[r²SCAN] scandium vanadium thallium carbide Sc₃V₃Tl₂C₂ in P-4m2, No. 115: magnetic moment = 0.56 μB/atom
[GGA-PBE] FeCo₂Ni intermetallic in P4/mmm, No. 123: magnetic moment = 1.63 μB/atom